| formula | symmetry | case | method | result |
|---|---|---|---|---|
| Cu3IrSc4 | I4/mmm | 50% unlike-species pairs, I4/mmm ordering | r²SCAN+rVV10 | formation energy -0.51 eV per atom |
| C6H3I2NSe3 | P-1 | -1.5% [010] uniaxial strain | r²SCAN+D3(BJ) | energy relative to the unstrained structure 0.157 meV per atom; tension-positive uniaxial stress -0.176 GPa |